Within TASK, C_O point defect close to the interface of amorphous HfO$_{2}$ on amorphous InGa$_{3}$Zn$_{2}$O$_{8}$ (a-InGa$_{3}$Zn$_{2}$O$_{8}$ side of interface 1, d = 1.9 Å) (remark: one site in one model; shallow levels aren't counted; includes a wider rearrangement of the stack) is found to have a lowest-formation-energy charge state with the Fermi level at the valence band edge of amorphous InGa$_{3}$Zn$_{2}$O$_{8}$ of 6 e and an equilibrium charge state at E$_{F}$ = E$_{C}$ in a-InGa$_{3}$Zn$_{2}$O$_{8}$ of -2 e. An O atom (bonded to C and Si, and to Mo of the surface; one of 2 alike) of intact adsorbed (3-aminopropyl)triethoxysilane on pristine molybdenum (110) substrate (adsorbed at a surface density of 0.65 × 10¹⁴ per cm²) was studied in PBEsol ΔSCF on r²SCAN+rVV10 geometries (remark: its lab check passed, but had no case like this), where its O 1s core-level binding energy (CLBE, Fermi-level reference, aligned to one measured peak) equals 533.11 eV. A Ga atom (with a share of the trapped electrons; neighbours O at 1.88, 1.89 and 1.93 Å; nearest metal Zn at 2.51 Å; 1.76 Å from the defect) at an O vacancy (charge 0; the missing O was bonded to 2 In and 1 Ga; nearest metals Zn at 1.5 Å, Ga at 1.8 Å, In at 2.2 Å, In at 2.4 Å and In at 3.7 Å) in amorphous In-Ga-Zn oxide (In:Ga:Zn = 1:2:1) was studied in HSE06 on r²SCAN geometries (remark: such values missed their lab check; a learned potential made the glass), where its C_Q(⁷¹Ga) equals 16.4 MHz and its EFG asymmetry parameter η equals 0.63. the gas-phase abstraction Pt(MeCp)(CH3)3 + F → Pt(cyclo[C(CH2)CHCHCHCH])(CH3)3 + HF was studied in ωB97M-V//ωB97X-D3(BJ) (remark: this method missed its lab check on transition metals' reaction enthalpies), where its ΔH of reaction at 298 K equals -173.6 kJ mol⁻¹, its reaction Gibbs free energy (T = 100 °C, p = 1 bar) equals -180.3 kJ mol⁻¹, its reaction Gibbs free energy (T = 200 °C, p = 1 bar) equals -182.8 kJ mol⁻¹, its reaction Gibbs free energy (T = 300 °C, p = 1 bar) equals -185.5 kJ mol⁻¹ and its reaction Gibbs free energy (T = 400 °C, p = 1 bar) equals -188.4 kJ mol⁻¹. antimony at the coincidence-lattice interface between the (001) faces of Mo and TiN (solute at an Mo site, 1.2 Å from the interface plane, 0.79 nm² of interface per solute atom, matching 8:9 surface unit cells, rotated 45°, TiN at -0.7% and -0.7% strain) was studied in DFT-r2SCAN (remark: not checked against measurements; an idealized interface, with no sites tried inside the TiN), where its energy change on moving the solute from a substitutional site in bulk Mo to the segregation site equals -1.07 eV. Within DFT-r2SCAN, Mg on Ga's site next to O on P's site in zinc-blende GaP (F-43m) (charge -2, Cs symmetry, local vibrational mode: the 2nd highest of 4, shared by the defect's O and Mg) is found to have a KE(defect O)/KE(mode) of 0.72, a KE(defect Mg)/KE(mode) of 0.23 and an angle of the mode eigenvector to a ⟨100⟩ axis at the defect's oxygen atom of 25 deg. Within RPBE//r²SCAN+rVV10, the reaction Si2H5* + H* → SiH2* + SiH4(g) (elimination from an adsorbed fragment; the group's SiH3 leaves with the other site's H) at two bonded surface atoms (Ge-Si2H5 and Ge-H) on otherwise H-saturated Ge(110) (periodic surface cell, 1.36 nm²) (remark: not checked against measurements; other bonds change too) is found to have an activation energy of the reverse reaction starting from the adsorbed products of 0.94 eV. Within DFT-HSE06, the ($\mathrm{Sc_{Mg}}$ + $\mathrm{v_{O}}$) complex in MgO (charge-state-specific ground-state geometry) (remark: not checked against measurements) is found to have a lowest diagonal component of the elastic dipole tensor in its principal axes, for charge state +1 and a Fermi level at the valence band edge (positive if it swells the crystal) of 6.2 eV, an elastic dipole tensor, middle principal component, q = +1, E$_{F}$ at VBM, positive if the defect expands the lattice of 6.2 eV and a maximum eigenvalue of the elastic dipole tensor P$_{ij}$ for q = +1 and E$_{F}$ = E$_{VBM}$ (positive = expansive) of 7.0 eV. Within r²SCAN ΔSCF on r²SCAN+rVV10 geometries, a surface In atom (bonded to 5 O, and to N of the adsorbate; 1.0 Å below the adsorbate-free surface's top heavy atom; one of 2 alike) beside intact adsorbed Hf(NMe2)4 on adsorbate-free In$_{2}$O$_{3}$(111) in the bixbyite structure (adsorbed at a surface density of 0.56 × 10¹⁴ per cm²) (remark: its lab check passed, but had no case like this) is found to have an In 3d5/2 BE shift from the substrate signal of 0.07 eV, an initial-state part of BE(In 3d5/2) − BE(substrate In 3d5/2) of 0.07 eV and a final-state component of the In 3d5/2 CLS (referenced to the substrate line) of 0.00 eV. Within HSE06 on r²SCAN geometries, an O atom (bonded to 1 In and 2 Ga; 2.91 Å from the defect) (the higher in coupling of 2 such) at an O vacancy (charge 0; the missing O was bonded to 1 In and 2 Ga; nearest metals Ga at 1.5 Å, In at 1.5 Å, Ga at 2.5 Å, Ga at 3.3 Å and In at 3.4 Å) in non-crystalline In-Ga oxide of metal composition In:Ga = 1:2 (remark: such values missed their lab check; a learned potential made the glass) is found to have a ¹⁷O quadrupole coupling constant (C_Q) of 5.71 MHz. Within harmonic transition-state theory on rev-vdW-DF2, the reaction SiHCl3* → SiCl3* + H* on Si-terminated IrSi(011) (axes b < a < c) precovered with 5.1 F per nm² (1.57 nm² cell) (remark: this method missed its lab check on clean surfaces' barriers; any barrier to entering the layer is left out; may be too fast, as any rise to the separated fragments isn't counted) is found to have a log10 γ (reaction probability per gas-phase collision with the surface, no blocking by the layer, 300 °C) of -3.4. A $\mathrm{Bi_{Mo}}$ center in 3R-MoS$_{2}$ was studied in DFT-HSE06 (remark: this method missed its lab check), where its highest stable charge state equals 0.00 e. An In atom (bonded to 5 O; to 6 O without the defect; 2.58 Å from the defect) at an O vacancy holding one H (charge +1; as H on metal; the missing O was bonded to 4 In; nearest metals In at 2.2 Å, In at 2.2 Å, In at 2.4 Å, In at 2.6 Å and In at 3.6 Å) in amorphous In-Ga oxide (In:Ga = 2:1) was studied in HSE06 on r²SCAN geometries (remark: such values missed their lab check, which had only other elements; a learned potential made the glass), where its ¹¹⁵In C_Q equals -264 MHz. Within PBEsol on HSE06 geometries, a $\mathrm{Ag_{Ga}}$ center in GaN (q = -1, S = 1/2, approximately C_3v symmetry) is found to have an integrated spin density summed over all Ag sites of 0.29 electrons, an integrated spin density summed over all Ga sites of 0.03 electrons and an integrated spin density summed over all N sites of 0.68 electrons. Within r²SCAN+rVV10, HfO$_{2}$:Al (Pca2₁, 12.5% cation-site substitution, 3.12% of O sites vacant for charge balance) (ε = 0% (biaxial), (001) film, Hf$_{28}$Al$_{4}$O$_{62}$ SQS supercell, uniform P reversal along the tetragonal-mediated path) (remark: not checked against measurements; a more distorted form of the stress-free polar phase is lower; the tetragonal structure is distorted) is found to have an energy of the switched state referenced to the as-built state, dopants staying on the same sites of 11.8 meV per formula unit and a switched charge density along c divided by two (P$_{s}$) of 33.4 μC/cm². Within TASK, N on O's site near the interface of amorphous HfO2 on amorphous InGaZn4O7 (0.2 Å into the amorphous InGaZn4O7 from interface 2, at a site bonded to 2 Hf + 1 Zn) (remark: one site in one model; the same calculation in HSE06 missed its lab check) is found to have a U_eff (q = +1) of 0.20 eV and a U_eff (q = 0) of 0.34 eV. An O atom (bonded to 2 Si at 1.62 to 1.65 Å with an angle of 119°; 2.7 Å from the defect's centre; 6.0 Å into the amorphous SiO2 from the other interface) at an O vacancy (charge 0; 7.6 Å into the amorphous SiO2 from the interface) in a stack of amorphous SiO2 on monolayer MoS2 was studied in r²SCAN ΔSCF on HSE06+D3(BJ) geometries (remark: atoms' shifts narrowly missed their lab check; one small model of the interface), where its O 1s core-level shift (CLS) referenced to the same atom in the defect-free cell equals -0.37 eV. Ge on Zr's site next to N on O's site in monoclinic ZrO2 (P21/c) (charge 0, spin 1/2, on the O site with 3 Zr at a mean 2.09 Å, about C1 symmetry, nucleus: N with 1 Ge at 1.93 Å and 2 Zr at 2.25 to 2.28 Å, part of the defect and with the most spin) was studied in r²SCAN on HSE06 geometries (remark: this charge is never the stable one), where its e²Qq/h (¹⁴N) equals 5.20 MHz and its net unpaired spin inside the atomic Voronoi polyhedron equals 0.885 electrons. Within PBEsol ΔSCF on r²SCAN+rVV10 geometries, a surface As atom (bonded to 3 Ga, and to Al of the adsorbate; 0.2 Å below the adsorbate-free surface's top heavy atom) beside intact adsorbed AlMe3 on bare GaAs(110) (coverage 0.74 per nm²) (remark: its lab check passed, but had no case like this) is found to have an As 3d5/2 BE shift from the substrate signal of 0.20 eV. Within r²SCAN+rVV10, HfO$_{2}$:Y (Pca2₁, 12.5% cation-site substitution, 3.12% of O sites vacant for charge balance) (ε = +2% (biaxial), (111) film, Hf$_{28}$Y$_{4}$O$_{62}$ SQS supercell, uniform P reversal along the tetragonal-mediated path) (remark: this method missed its lab check; real films switch at far lower fields) is found to have an intrinsic E$_{c}$ from the steepest slope of the path (forward) of 5.7 MV/cm and an intrinsic coercive field for backward switching, from the steepest slope of the energy path of 2.5 MV/cm. S on O's site next to interstitial H in monoclinic HfO2 (P21/c) (on the O site with 3 Hf neighbours at a mean 2.08 Å, net spin 0 μB at charge +3 and 1 μB at charge +2) was studied in HISS (remark: it has rearranged away from the named sites; a lower electronic state was found; one charge is never the lowest (negative U); the host also self-traps holes; such values missed their lab check), where its photon energy of vertical emission on hole capture at charge +2, if radiative equals 0.18 eV and its E$_{opt}$ (vertical), hole photoionization to the valence band from charge +3 equals 5.39 eV. Within DFT-r2SCAN, interstitial N paired with Ti substituting for Co in Co (Fm$\bar{3}$m, no. 225) (supercell size: 108 sites) (remark: not checked against measurements; r2SCAN overstates cobalt's moment) is found to have a binding energy (most stable structure identified, positive for attraction and negative for repulsion) of 0.823 eV. Within RPBE on rescaled r²SCAN geometries, a freestanding 0.51-nm-thick (100)-oriented thin film of AlSc (Pm$\bar{3}$m, no. 221) (atomic layers: 3, termination: Al on both faces) (remark: not checked against measurements) is found to have an energy per atom relative to the bulk crystal at 0 K (excess atoms referenced to Al metal) of 0.551 eV atom⁻¹ and an excess energy normalised by nominal surface area (T = 0 K, extra atoms referred to aluminum metal) of 1.14 J/m2. polar orthorhombic (Pca21) HfO2 with Ti on 6.25% of the cation sites ((111) film at -2% biaxial strain, one quasi-random Hf30Ti2O64 cell, uniform polarization reversal with oxygen crossing the cation planes, through Pbcm) was studied in DFT (LDA) (remark: not checked against measurements), where its polarization reversal barrier equals 129.2 meV per formula unit, its energy of the switched state referenced to the as-built state, dopants staying on the same sites equals -2.9 meV per formula unit and its switched charge density along c divided by two (P$_{s}$) equals 65.6 μC/cm². one Al adatom on Al(111) with substitutional Pb at x = 0.25 in the first atomic layer was studied in transition-state theory on RPBE (remark: not checked against measurements; a lower route may have been missed; the adatom is metastable, as it's lower once it enters or rearranges the surface; the added element's arrangement is assumed; the prefactor is assumed, and may be tenfold off), where its rate per path of the adatom exchange mechanism with a surface-layer atom at 25 °C equals 9300 s⁻¹, its rate per path of the adatom exchange mechanism with a surface-layer atom at 100 °C equals 690000 s⁻¹, its rate per path of the adatom exchange mechanism with a surface-layer atom at 250 °C equals 1e+08 s⁻¹ and its rate per path of the adatom exchange mechanism with a surface-layer atom at 400 °C equals 1.7e+09 s⁻¹. Within r²SCAN+rVV10, the reaction O-MoCl4* + iPrOH → O-MoCl3(OiPr)* + HCl (co-reactant's ligand exchange; following O-H* + MoCl5 → O-MoCl4* + HCl; the grafted Mo is bonded to one O of the surface) on α-cristobalite SiO$_{2}$(101) with single silanols (one OH per surface Si) at 4.9 per nm² (periodic surface cell, 1.63 nm²) (remark: this method missed its lab check on barriers; the path ends above the lowest product, and the step's own rise may be far lower) is found to have a max(E$_{j}$ − E$_{i}$) over all states i and later states j of the reaction path, including the desorbed state of 1.30 eV. Within ωB97M-V/SMD//B3LYP-D4, rupture of the silicon–carbon bond of the low-k organosilicate model compound Si(OSiH$_{3}$)$_{2}$(OH)-CH$_{3}$ by H$_{3}$PO$_{4}$ in an aqueous medium (3 further explicit waters, etchant at 1 mol/L, a second alternative to the lowest path found, dissociative path) (remark: this method missed its lab check; rough, as a constrained structure stands in for a saddle) is found to have an activation free energy at 25 °C (largest rise from the reactants or any earlier minimum) of 195.5 kJ mol⁻¹. the gas-phase reaction Hf(OMe)3(OtBu) → Hf(OH)(OMe)3 + Me2C=CH2 was studied in ωB97M-V//PBE0-D3(BJ) (remark: not checked against measurements), where its ΔG (298 K, 1 bar) equals 10 kJ mol⁻¹. Sn on Ge's site next to interstitial F in zinc-blende SiGe (F-43m) (an ordered alloy, charge -1, C3v symmetry, atom: the defect's F, with 1 Si as neighbours) was studied in DFT-r2SCAN (remark: may depend on the cell's size and k-points), where its maximum eigenvalue of the atom's 3×3 on-site Hessian block (all other atoms frozen) equals 8.13 eV/Å², its self-force constant along the middle principal axis with the rest of the lattice frozen equals 4.43 eV/Å² and its on-site IFC (softest axis, other atoms fixed) equals 4.40 eV/Å². A Ga atom (neighbours O at 1.83, 1.87, 1.87 and 2.29 Å; H at 1.73 Å; nearest metal Ga at 3.09 Å; 1.73 Å from the defect) at an O vacancy holding two H (charge +2; as one H on metal and a hydroxyl; the missing O was bonded to 3 Ga; nearest metals Ga at 1.9 Å, Ga at 2.0 Å, Ga at 2.4 Å, In at 3.3 Å and Ga at 3.3 Å) in non-crystalline In-Ga oxide of metal composition In:Ga = 1:1 was studied in LAK on r²SCAN geometries (remark: such values missed their lab check; a learned potential made the glass), where its C_Q(⁷¹Ga) equals 9.6 MHz and its EFG asymmetry parameter η equals 0.55. Within r²SCAN+rVV10//rev-vdW-DF2, AlH$_{2}$* → AlH* + H* on Al/Cu-terminated θ-CuAl$_{2}$(101) (remark: the same calculation in rev-vdW-DF2 missed its lab check) is found to have a transition-state energy relative to the adsorbed reactant of 0.19 eV. A Ga atom (bonded to 4 O; 3.71 Å from the defect) at an O vacancy holding two H (charge +2; as one H on metal and a hydroxyl; the missing O was bonded to 1 In and 2 Ga; nearest metals Ga at 1.8 Å, Ga at 1.9 Å, In at 2.3 Å, Ga at 3.1 Å and Ga at 3.3 Å) in non-crystalline In-Ga oxide of metal composition In:Ga = 1:5 was studied in LAK on r²SCAN geometries (remark: such values missed their lab check; a learned potential made the glass), where its C_Q(⁷¹Ga) equals 31.7 MHz.